Calculated properties

At the r2SCAN+rVV10 level, orthorhombic AlPSe₄ (space group I222) shows a band gap pressure coefficient of -225 meV/GPa, a calculated dE_g/d ln V of 2.72 eV, a calculated direct band gap deformation potential ∂Eg,dir/∂ln V of 1.10 eV and a bulk modulus of elasticity of 12.1 GPa.
According to r2SCAN+rVV10, monoclinic CuB₂F₈ (space group C2/m) has a band gap pressure coefficient of 0.5 meV/GPa, a calculated dE_g/d ln V of -0.01 eV, a calculated direct band gap deformation potential ∂Eg,dir/∂ln V of -0.02 eV, a relative change in magnetic moment per unit volumetric strain, (dM/M)/(dV/V) of 0.01 and a bulk modulus of elasticity of 16.3 GPa.
At the r2SCAN+rVV10 level, Ba2ZnSe3 (space group Pnma) shows a band gap pressure coefficient of -38.6 meV/GPa, a calculated dE_g/d ln V of 1.63 eV, a calculated direct band gap deformation potential ∂Eg,dir/∂ln V of 1.63 eV and a bulk modulus of elasticity of 42.2 GPa.
According to r2SCAN+U, monoclinic WO₅P (space group C2/c) has a band gap pressure coefficient of 13.6 meV/GPa, a calculated dE_g/d ln V of -0.65 eV, a relative change in magnetic moment per unit volumetric strain, (dM/M)/(dV/V) of -0.03 and a bulk modulus of elasticity of 47.7 GPa.
According to r2SCAN+rVV10, monoclinic Ba₁₂P₅N₂ (space group C2/m) has a band gap pressure coefficient of -11.6 meV/GPa, a calculated dE_g/d ln V of 0.36 eV, a calculated direct band gap deformation potential ∂Eg,dir/∂ln V of 0.90 eV, a relative change in magnetic moment per unit volumetric strain, (dM/M)/(dV/V) of 0.09 and a bulk modulus of elasticity of 31.2 GPa.
At the r2SCAN+U level, trigonal BaCrP₂O₈ (space group P-3) shows a band gap pressure coefficient of 20.3 meV/GPa, a calculated dE_g/d ln V of -1.21 eV, a calculated direct band gap deformation potential ∂Eg,dir/∂ln V of -0.96 eV, a relative change in magnetic moment per unit volumetric strain, (dM/M)/(dV/V) of 0.24 and a bulk modulus of elasticity of 59.8 GPa.
At the DFT-r2SCAN level, orthorhombic barium copper titanium sulfide (BaCuTiS₃) (space group Cmcm) shows a band gap pressure coefficient of -3.2 meV/GPa, a calculated dE_g/d ln V of 0.21 eV, a calculated direct band gap deformation potential ∂Eg,dir/∂ln V of 0.50 eV, a relative change in magnetic moment per unit volumetric strain, (dM/M)/(dV/V) of 0.40 and a bulk modulus of elasticity of 67.9 GPa.
At the r2SCAN+U level, tetragonal tantalum molybdenum oxide (Ta₂MoO₆) (space group P4₂/mnm) shows a band gap pressure coefficient of -0.7 meV/GPa, a calculated dE_g/d ln V of 0.17 eV, a calculated direct band gap deformation potential ∂Eg,dir/∂ln V of -0.50 eV, a relative change in magnetic moment per unit volumetric strain, (dM/M)/(dV/V) of 0.21 and a bulk modulus of elasticity of 227 GPa.
At the r2SCAN+U level, monoclinic strontium vanadium oxide (SrV₆O₁₁) (space group P2₁/m) shows a band gap pressure coefficient of -14.0 meV/GPa, a calculated dE_g/d ln V of 2.72 eV, a calculated direct band gap deformation potential ∂Eg,dir/∂ln V of 2.72 eV, a relative change in magnetic moment per unit volumetric strain, (dM/M)/(dV/V) of 0.27 and a bulk modulus of elasticity of 194 GPa.
According to r2SCAN+U, monoclinic CrNaP₂O₇ (space group P2₁/c) has a band gap pressure coefficient of 36.1 meV/GPa, a calculated dE_g/d ln V of -3.10 eV, a calculated direct band gap deformation potential ∂Eg,dir/∂ln V of -3.22 eV, a relative change in magnetic moment per unit volumetric strain, (dM/M)/(dV/V) of 0.06 and a bulk modulus of elasticity of 85.9 GPa.
According to r2SCAN+rVV10, C4H12CuN10O2 (space group P21/c) has a band gap pressure coefficient of -188 meV/GPa, a calculated dE_g/d ln V of 3.45 eV, a calculated direct band gap deformation potential ∂Eg,dir/∂ln V of 3.31 eV and a bulk modulus of elasticity of 18.4 GPa.
According to DFT-r2SCAN, YSiF7 (space group P21/c) has a band gap pressure coefficient of 40.4 meV/GPa, a calculated dE_g/d ln V of -2.79 eV, a calculated direct band gap deformation potential ∂Eg,dir/∂ln V of -3.07 eV and a bulk modulus of elasticity of 69.1 GPa.
At the r2SCAN+rVV10 level, trigonal IrPCl₂ (space group P3m1) shows a band gap pressure coefficient of -22.1 meV/GPa, a calculated dE_g/d ln V of 0.82 eV, a calculated direct band gap deformation potential ∂Eg,dir/∂ln V of 0.71 eV and a bulk modulus of elasticity of 37.0 GPa.
At the DFT-r2SCAN level, Mg3Si2As4 (space group C2/c) shows a band gap pressure coefficient of 15.3 meV/GPa, a calculated dE_g/d ln V of -0.88 eV, a calculated direct band gap deformation potential ∂Eg,dir/∂ln V of -1.28 eV and a bulk modulus of elasticity of 57.6 GPa.
According to DFT-r2SCAN, hexagonal CdLiBO₃ has a band gap pressure coefficient of 32.8 meV/GPa, a calculated dE_g/d ln V of -3.11 eV, a calculated direct band gap deformation potential ∂Eg,dir/∂ln V of -4.56 eV and a bulk modulus of elasticity of 94.9 GPa.
According to DFT-r2SCAN, monoclinic LiLaC₂O₆ (space group C2/c) has a band gap pressure coefficient of 65.7 meV/GPa, a calculated dE_g/d ln V of -6.15 eV, a calculated direct band gap deformation potential ∂Eg,dir/∂ln V of -6.22 eV and a bulk modulus of elasticity of 93.5 GPa.